Q: What does r2SCAN+rVV10//rev-vdW-DF2 give for SiFI3* dissociation to SiI3* and F* on Mo/Si-terminated t-MoSi2(110) (remark: not checked against measurements)?
A: The ΔEr (each adsorbed species calculated separately) is 0.33 eV.

Q: What does RPBE//rev-vdW-DF2 give for the reaction H2* → 2 H* on Si-terminated PtSi(011) (axes b < a < c) precovered with 6.3 Cl per nm² (1.58 nm² cell) (remark: not checked against measurements; the surface itself rearranges)?
A: The ΔEr (each adsorbed species calculated separately) is 0.22 eV.

Q: What does r2SCAN on HSE06 geometries give for substitutional B adjacent to substitutional O in C (carbon) [Fd-3m] (charge -2, spin 1/2, about C1 symmetry, nucleus: C with 4 C at 1.47 to 1.55 Å, 1.47 Å from the atom with the most spin, the higher in isotropic coupling's size of 2 such)?
A: The Voronoi atomic spin population ρ is -0.008 electrons.

Task: estimate the r²SCAN result for an O atom (bonded to 2 In and 1 Ga; 2.87 Å from the defect) at an O vacancy holding one H (charge -1; as H on metal; the missing O was bonded to 1 In and 2 Ga; nearest metals Ga at 1.8 Å, In at 2.4 Å, Ga at 2.8 Å, In at 3.4 Å and Ga at 3.5 Å) in amorphous In-Ga-Zn oxide (In:Ga:Zn = 3:2:1) (remark: not checked against measurements; a learned potential made the glass; it may ionize in a larger cell; metals trap two of the electrons, and in HSE06 such forms are almost never as stable as charge +1; without the cell's charged background, about 0.2 eV higher per unit of positive charge; with the core hole its sign may differ).
Answer: initial-state O 1s core-level binding energy shift relative to the O average in the defect-free film -0.33 eV and initial-state ΔBE(O 1s) vs. the same atom without the defect -0.18 eV

Q: What does HISS give for an O vacancy with added NH near the interface of amorphous SiO2 on amorphous InGaZnO4 (0.7 Å into the amorphous InGaZnO4 from interface 2) (remark: one site in one model; the passivant doesn't stay bonded at the defect; not checked against measurements)?
A: The E_bind (>0 = bound) relative to free NH•, charge +1 before and after is 4.09 eV.

Q: What does r2SCAN+rVV10 give for Nb_5 on clean Ge(100)-p(2×2) with buckled dimers (lowest flat-lying form) (remark: may include a change of the surface itself; an atom lies within the surface; the flat form isn't level)?
A: The d_min(Nb-Nb) in the cluster is 2.18 Å, the d_min(Ge_surf) is 2.59 Å, the cluster charge by Bader (QTAIM) partitioning is 2.55 e, the Σm_Hirshfeld over the cluster atoms (spin only) is 0.8 μ_B and the binding energy of the cluster to the surface, relative to the free cluster in the same frozen geometry (positive if bound) is 14.18 eV.

Task: estimate the RPBE//rev-vdW-DF2 result for CHCHC* → CHC* + CH* on the Al/Cu-terminated η2-CuAl(001) surface, indexed with b < c < a (remark: not checked against measurements).
Answer: ΔEr (each adsorbed species calculated separately) 0.39 eV

Task: estimate the r²SCAN result for a Zn atom (bonded to 4 O; 3.30 Å from the defect) at an O vacancy with one H 2.9 Å away (charge -1; as H on metal; the missing O was bonded to 4 Zn; the metals nearest to the vacant site are Zn at 1.1 Å, Zn at 1.6 Å, Zn at 2.2 Å, Zn at 3.2 Å and Zn at 3.3 Å) in amorphous multicomponent oxide with In, Ga and Zn cations in a mole ratio of 1:1:4 (remark: not checked against measurements; a learned potential made the glass; metals trap two of the electrons, and in HSE06 such forms are almost never as stable as charge +1; includes a lasting rearrangement of the glass; without the cell's charged background, about 0.2 eV higher per unit of positive charge; with the core hole its sign may differ).
Answer: initial-state Zn 1s core-level binding energy shift relative to the Zn average in the defect-free film -0.26 eV and initial-state ΔBE(Zn 1s) vs. the same atom without the defect 0.04 eV

Q: What does RPBE//rev-vdW-DF2 give for the dissociation of adsorbed MoO2Br2 into adsorbed MoO2Br and Br on Al-precovered Mo(321) (5.4 Al atoms per nm²) (1.11 nm² cell) (remark: the clean surface's value is doubtful)?
A: The ΔΔE_TS (covered − clean, each vs. gas phase) is 1.41 eV.

Q: What does rev-vdW-DF2 give for the band of the antisymmetric Ti-Cl stretch of Cl bonded to Rh and Ti (one mode per cell) at the reacting site after the step TiCl3* → TiCl2* + Cl* (earlier: TiCl4 dissociates at its bond to Cl) on bare Rh(111) (1.0 nm² cell) (remark: the product may have lower forms)?
A: The avg. bond length (stretching bonds) is 2.323 Å.

Q: What does rev-vdW-DF2 give for HfH(cyclo[CCHCHCHCH])Cl adsorbed on Hf/N-terminated HfN(100)?
A: The q_Bader(ads) is -0.77 e, the adsorbate-induced work function change, one adsorbate per 1.03 nm² is 0.43 eV and the highest adsorbate normal-mode frequency (harmonic approximation) is 3127 1/cm.

Q: What does PBE0-D4//rev-vdW-DF2 give for solid Fe(C14H16) (C14H16 has SMILES CC(CCc1ccc[cH-]1)c1ccc[cH-]1) (molecular crystal, space group P21/c, 4 formula units per primitive cell) (remark: the same calculation in rev-vdW-DF2 missed its lab check on differences between like compounds)?
A: The magnitude of the static lattice energy (vibrations neglected) is 89.0 kJ mol⁻¹, the molar sublimation enthalpy Δ_subH_m(298 K) is 83.3 kJ mol⁻¹ and the D4 dispersion contribution to the static sublimation energy is 94.1 kJ mol⁻¹.

Task: estimate the r2SCAN on HSE06 geometries result for substitutional Cl on the O site adjacent to substitutional Li on the Ga site in β-gallium oxide [C2/m] (charge 0, spin 1/2, on the Ga site with 4 O at a mean 1.84 Å and the O site with 3 Ga at a mean 1.91 Å, about C1 symmetry, nucleus: Ga with 4 O at 1.83 to 1.86 Å, 3.22 Å from the atom with the most spin) (remark: the sign means little, as η is near 1).
Answer: nuclear quadrupole coupling constant (NQCC) of gallium-69 16.0 MHz

Task: estimate the optB88-vdW//rev-vdW-DF2 result for Al(CH3) adsorbed on Al/Co-terminated CoAl(110) precovered with 7.7 Al(CH3) per nm² (0.91 nm² cell) (remark: the same calculation in rev-vdW-DF2 missed its lab check on clean surfaces).
Answer: formation energy referenced to solid Al and gas-phase CH4 and H2 -0.08 eV and ΔE_ads relative to the clean surface (positive = weaker adsorption) 0.93 eV

Q: What does ωB97X-D3(BJ) give for the pre-reactive complex in the gas-phase reaction of HfI4 with (CH3)3CNH2 forming Hf((CH3)3CNH)I3 and HI (singlet)?
A: The S − S(separated reactants) at 298 K and 1 bar is -171.4 J/(mol K) and the sum of Hirshfeld charges on the atoms of the first reactant is -0.22 e.

Q: What does HSE06 give for substitutional Al on the Si site in zircon (ZrSiO4) (net spin 2 μB at charge +1 and 1 μB at charge 0) (remark: the same atoms are lower as another defect)?
A: The donor level (+/0) above Ev is 0.21 eV and the donor level (+/0) below Ec is 6.25 eV.

Task: estimate the B3LYP-D4/C-PCM result for transition state no. 3 in the aqueous reaction of the fluorine anion F⁻ that cleaves the Si-O bond of SiF3-OSiH3, a SiO2 cluster model (4 further explicit waters, etchant at 1 mol/L, associative path; at this point: 2 H transfers).
Answer: silicon–oxygen separation along the bond to the leaving group 1.775 Å and imaginary frequency magnitude 708 1/cm

Q: What does PBEsol give for diffusion of the O self-interstitial along the (110) twin boundary in monoclinic ZrO2 (charge 0) (remark: the same calculation in r2SCAN missed its lab check)?
A: The ΔEm ([001]) is 1.07 eV, the in-plane diffusion barrier normal to [001] is 1.26 eV, the lowest-direction migration energy relative to bulk is 0.26 eV and the migration barrier in the easiest direction minus the bulk's, plus the segregation energy is -0.03 eV.

Q: What does r²SCAN give for an O atom (bonded to 3 In; to 4 In without the defect; 2.75 Å from the defect) at an O vacancy with one H 2.7 Å away (charge -1; as H on metal; the missing O was bonded to 1 In, 1 Ga and 1 Zn; the metals nearest to the vacant site are Ga at 1.6 Å, Zn at 1.7 Å, In at 2.3 Å, Zn at 3.2 Å and Zn at 3.7 Å) in amorphous multicomponent oxide with In, Ga and Zn cations in a mole ratio of 5:1:6 (remark: not checked against measurements; a learned potential made the glass; it may ionize in a larger cell; metals trap two of the electrons, and in HSE06 such forms are almost never as stable as charge +1; without the cell's charged background, about 0.2 eV higher per unit of positive charge; with the core hole its sign may differ)?
A: The initial-state O 1s core-level binding energy shift relative to the O average in the defect-free film is -0.25 eV and the initial-state ΔBE(O 1s) vs. the same atom without the defect is -0.24 eV.

Task: estimate the harmonic transition-state theory on RPBE//rev-vdW-DF2 result for the reaction Al(N(CH3)2)2(Me-amd)* → Al(N(CH3)2)2* + Me-amd* on Al/Cu-terminated θ-CuAl2(101) (Me-amd: N,N'-dimethylacetamidinate) (remark: the surface itself rearranges).
Answer: log₁₀ of the forward rate constant kf (s⁻¹) at 200 °C 10.2, log₁₀ of the forward rate constant kf (s⁻¹) at 300 °C 10.9, log₁₀ of the forward rate constant kf (s⁻¹) at 400 °C 11.5, lg(k_rev/s⁻¹) at 300 °C, site-normalised, unit coverages 9.8 and reactive sticking coefficient at 300 °C (log10) -11.4

Q: What does rev-vdW-DF2//r2SCAN+rVV10 give for the reaction F* + H* → HF(g) (recombinative desorption) at two bonded surface atoms (Ge-F and Sn-H) on otherwise H-passivated Ge(110) surface (1.36 nm² cell) (remark: r2SCAN+rVV10 missed its lab check on barriers)?
A: The forward activation energy is 1.73 eV and the reverse barrier height with respect to the products in their adsorbed state is 1.05 eV.

Q: What does PBEsol give for a single Mo adatom at a close-packed step of Pd(100) (remark: the same calculation in r2SCAN+rVV10 missed its lab check on barriers; the adatom is metastable, as it's lower once it enters or rearranges the surface; it may sink or react before it hops; a lower route may have been missed)?
A: The exchange barrier for interlayer transport down the step, measured from the upper-edge site is 1.807 eV.

Q: What does r²SCAN give for an O atom (bonded to 4 In; 2.50 Å from the defect) at interstitial H (charge -1; as a hydroxyl; nearest metals In at 2.5 Å, In at 2.6 Å, In at 2.6 Å, In at 2.7 Å and In at 3.0 Å) in non-crystalline In2O3 (remark: not checked against measurements; a learned potential made the glass; it may ionize in a larger cell; metals trap two of the electrons, and in HSE06 such forms are almost never as stable as charge +1; includes a lasting rearrangement of the glass; without the cell's charged background, about 0.2 eV higher per unit of positive charge; with the core hole its sign may differ)?
A: The initial-state O 1s core-level binding energy shift relative to the O average in the defect-free film is -0.13 eV and the initial-state ΔBE(O 1s) vs. the same atom without the defect is -0.17 eV.

Task: estimate the HSE06 result for substitutional Co on the Hf site in HfZrO4 (HZO) [Pc] (polar orthorhombic phase, Hf and Zr in alternate (001) planes, charge -3, spin 1, about C1 symmetry, nucleus: Zr with 7 O at 1.97 to 2.29 Å, 3.15 Å from the atom with the most spin) (remark: hardly checked against measurements for such a metal; the isotropic part is numerically unsure by about 3 MHz; the isotropic part lacks core polarization).
Answer: A(⁹¹Zr) principal value (smallest in magnitude) -0.23 MHz, ⁹¹Zr hyperfine interaction tensor eigenvalue of second-largest magnitude -2.69 MHz and A(⁹¹Zr) principal value (largest in magnitude) -2.80 MHz

Q: What does BEEF-vdW on rev-vdW-DF2 geometries give for an ordered monolayer of the sulfonic acid C12H26O3S (R-SO3H → RSO3* + H*, R = dodecyl, H* on a surface anion) on bare GaN(10-10) (3.04 molecules per nm², 1 per cell) (remark: not checked against measurements)?
A: The reaction energy per molecule relative to the uncoated surface and gas-phase molecules (negative = favorable) is -4.37 eV.

Q: What does DD-PBE0 on HSE06 geometries give for Si on Al's site next to Zr on Al's site in wurtzite AlN [P63mc] (charge 0, spin 1, about C1 symmetry, nucleus: Si with 4 N at 1.71 to 1.79 Å, part of the defect, 3.2 Å from the atom with the most spin)?
A: The Voronoi atomic spin population ρ is 0.026 electrons.

Q: What does r2SCAN+rVV10 give for the ligand transfer F* + SiCl(CH3)3 → Cl* + SiF(CH3)3, which hands Cl to a top Hf atom (originally bonded to 6 F) on HfF4 in the amorphous phase (1.39 nm² cell) (remark: one site of one small amorphous model)?
A: The Cl-Hf separation at the saddle point (bond formed in the reaction) is 2.49 Å, the Si-F separation at the saddle point (bond formed in the reaction) is 2.07 Å, the silicon-chlorine distance in the transition-state geometry, for the bond that breaks is 2.56 Å, the fluorine-hafnium distance in the transition-state geometry, for the bond that breaks is 2.01 Å and the lower bound on the imaginary frequency of the first-order saddle point is 145 1/cm.

Q: What does r2SCAN+rVV10 give for the band of the Au-Si stretch of Si bonded to Au and three C (mixed with the skeletal bend at Si bonded to Au and three C; one mode per cell) at the reacting site after the step SiMe3(NMe2) → SiMe3* + NMe2* on bare Au(111) (1.2 nm² cell) (remark: not checked against measurements; the real surface's full reconstruction is left out; the product may have lower forms)?
A: The integrated IR absorption intensity per cell, polarised along the surface normal is 10 km/mol.

Q: What does HSE06 give for near-interface Cu_In in an a-HfO2/a-In3GaZn2O8 stack (0.6 Å into the amorphous In3GaZn2O8 from interface 2, at a site bonded to 6 O) (remark: one site in one model)?
A: The net magnetic moment (spin only) in charge state +1 is 1 μ_B, the Cu–O bond length, the shortest bond of the Cu atom, in charge state +1 is 1.869 Å, the IAO charge of the Cu atom, charge state +1 is 1.30 e and the largest Hirshfeld atomic magnetic moment, on Cu, in charge state +1 is 0.71 μ_B.

Q: What does HSE06 on r2SCAN+rVV10 geometries give for anion-substituted t-phase ZrO2 (P42/nmc) with 3.12% N and 3.12% F on anion sites (stress-free, Zr32O60N2F2 cell) (remark: not checked against measurements)?
A: The highest occupied level relative to that of the polar Pca2_1 phase, aligned at the anions is 0.08 eV and the conduction band minimum relative to that of the polar Pca21 phase (aligned at the anions) is 0.02 eV.

Task: estimate the r2SCAN ΔSCF on r2SCAN+rVV10 geometries result for an O atom (in C4FeO4; bonded to C; 2.7 Å above the adsorbate-free surface's top heavy atom; one of 2 alike) of the adsorbed product of the step Fe(CO)5 → Fe(CO)4* + CO on hydroxylated α-Al2O3(0001) slab carrying 15.3 bridging OH groups per square nanometer of surface (coverage 0.73 per nm²) (remark: not checked against measurements; the product may have lower forms).
Answer: initial-state contribution to the O 1s XPS shift relative to O bonded to C in the isolated Fe(CO)5 molecule, averaged over 5 such atoms -1.20 eV

Q: What does r²SCAN give for an O atom (bonded to 3 In and 1 Ga; 2.93 Å from the defect) at interstitial H (charge -1; as a hydroxyl; nearest metals In at 2.5 Å, In at 2.6 Å, In at 2.7 Å, Ga at 2.8 Å and Ga at 3.1 Å) in amorphous In-Ga-O with In:Ga = 2:1 (remark: not checked against measurements; a learned potential made the glass; metals trap two of the electrons, and in HSE06 such forms are almost never as stable as charge +1; includes a lasting rearrangement of the glass; without the cell's charged background, about 0.2 eV higher per unit of positive charge; with the core hole its sign may differ)?
A: The initial-state O 1s core-level binding energy shift relative to the O average in the defect-free film is 0.73 eV and the initial-state ΔBE(O 1s) vs. the same atom without the defect is -0.17 eV.